Calculations on Pt4Ni5 (I4/mmm) (+1.6% biaxial strain in the (001) plane) with PBEsol yield a lattice constant a of 7.929 Å, a lattice constant c of 3.644 Å, a density of 15.56 g/cm³, a mean distance to the nearest neighbour of 2.546 Å, a shortest distance from Pt to its first shell of neighbours of 2.537 Å and a longest distance from Pt to its first shell of neighbours of 2.855 Å.
With PET-OMAD-S (machine-learned potential), we obtain for V₄RhPt (#216) ((001)-plane biaxial strain: +1.2%) a volume of 13.2 Å³ per atom.
With r2SCAN, we obtain for NaPdAu₃C₆N₆ (#149) (under 16 GPa) a volume of 12.7 Å³ per atom.
Calculations on Ge4RuP4 (P1) (-2.25% uniaxial strain along [100]) with r2SCAN yield a mean electron effective mass of 0.24 electron masses.